First-principles data

Calculations on Sr5CaZn4 (space group P4/mmm) with r2SCAN meta-GGA yield an energy width ΔE of the hyperbolic window of 0.00 eV and an absorptive part ε2 of the interband dielectric function averaged from 800 to 2500 nm of 29.
With r2SCAN shifted to the HSE06 gap, we obtain for Na2PuO3 (space group C2/c) an absorption threshold for vertical transitions at α = 1 μm⁻¹ of 3.03 eV, a calculated absorption threshold measured from the band-gap energy of 0.22 eV, an absorption threshold for vertical transitions at α = 10 μm⁻¹ of 3.05 eV, a direct optical absorption coefficient α at λ = 589 nm of 0.00 per μm and a limiting efficiency of a 0.5-micrometre-thick solar cell based on the direct absorption spectrum of 3.9 %.
With r2SCAN meta-GGA, we obtain for LaNi2Cu4 (space group I4/mmm) an intraband plasma frequency of 4.09 eV, an rms Fermi velocity ⟨v_F²⟩^(1/2) of 4.56 ×10⁵ m/s, a figure of merit ρ0λ of 13.8 ×10⁻¹⁶ Ω m², a minimum plasma energy ħω_p of 3.30 eV, a ħω_p (max) of 4.44 eV and an electrical resistivity times electron mean free path (ρ·λ) for transport along the best axis of 11.8 ×10⁻¹⁶ Ω m².
Calculations on NiFe2Se4 (space group Cm) with r2SCAN meta-GGA yield a V/N of 18.5 A^3/atom.
With r2SCAN meta-GGA, we obtain for V3WFe2 (space group P4/mmm) an average V Bader charge of 0.77 e, an average W Bader charge of -0.82 e and an average Fe Bader charge of -0.74 e.
With r2SCAN meta-GGA, we obtain for 99Ru Mössbauer spectroscopy of V3NiRu4 (space group I4/mmm) a Ru isomer shift δ (vs. Ru metal) of 0.02 mm/s, an e²qQ for Ru of 0.22 mm/s, a principal EFG component Vzz at the Ru site of 2.84 ×10²¹ V/m² and an EFG asymmetry (Ru) of 0.41.
Calculations on Ac2CuP2O (space group C2/m) with r2SCAN meta-GGA yield a principal EFG component Vzz at the Cu site of 11.1 ×10²¹ V/m², an EFG asymmetry (Cu) of 0.33, an absolute value of eQV_zz/h at the copper nucleus of 58.8 MHz, a frequency of the uppermost Cu NQR line of 29.9 MHz, a principal EFG component Vzz at the O site of 0.42 ×10²¹ V/m² and an EFG asymmetry (O) of 0.97.
With r2SCAN+rVV10, we obtain for PaI4Cl (space group I4/m) a number of 6d electrons per protactinium atom in filled states of 2.7, a number of 5f electrons per protactinium atom in filled states of 1.7, a centroid of the occupied Pa 5f PDOS (E_VBM = 0) of -1.08 eV, a number of 5p electrons per iodine atom in filled states of 5.1, a centroid of the occupied I 5p PDOS (E_VBM = 0) of -1.29 eV and a number of 3p electrons per chlorine atom in filled states of 5.2.
With r2SCAN+rVV10, we obtain for K2Zn2Te2S (space group C2/m) an electron effective mass along the b axis of 0.17 m0, an effective mass of conduction electrons along a direction inclined 12° to the reciprocal lattice vector a* of 0.46 m0 and a conduction-band effective mass at 12° from the c axis of 1.6 m0.
With r2SCAN meta-GGA, we obtain for Hf2AlGe4 (space group P-4m2) a formation energy from the elements of -0.35 eV atom⁻¹.
Calculations on HgAu2Te2 (space group C2/m) with r2SCAN + spin-orbit coupling yield a valence-band spin splitting of 0.00 meV, a valence-band spin-splitting coefficient α of 0.00 eV Å, a conduction-band spin splitting Δc of 0.00 meV and a conduction-band spin-splitting coefficient α of 0.00 eV Å.
Calculations on Tl2AuF8 (space group C2/m) with r2SCAN meta-GGA yield an average Tl Bader charge of 1.99 e, an average Au Bader charge of 1.21 e and an average F Bader charge of -0.65 e.
With r2SCAN meta-GGA, we obtain for Ag5Ga2Al2 (space group C2/m) a principal EFG component Vzz at the Ga site of 4.36 ×10²¹ V/m², an EFG asymmetry (Ga) of 0.83, an absolute value of eQV_zz/h at the gallium nucleus of 18.0 MHz, a frequency of the uppermost Ga NQR line of 10.0 MHz, a principal EFG component Vzz at the Al site of -1.07 ×10²¹ V/m² and an EFG asymmetry (Al) of 0.92.
Calculations on RbU(SO4)2 (space group P63/mmc) with r2SCAN+U yield an avg. Bader vol. (Rb) of 25.5 Å³, an avg. Bader vol. (U) of 19.0 Å³, an avg. Bader vol. (S) of 3.4 Å³ and an avg. Bader vol. (O) of 15.1 Å³.
Calculations on Hf6Pd7Ga16 (space group Fm-3m) with r2SCAN meta-GGA yield a 5d-projected local density of states at the Fermi level per eV per hafnium atom of 0.30, a 4d-projected local density of states at the Fermi level per eV per palladium atom of 0.074, a 4s-projected local density of states at the Fermi level per eV per gallium atom of 0.021 and a 4p-projected local density of states at the Fermi level per eV per gallium atom of 0.11.
Calculations on TmCo2Si2 (space group I4/mmm) with r2SCAN meta-GGA yield a lightness (L*) of 72, a CIELAB a* of 6, a yellowness (b*) of 5 and a CIELAB chroma of 7.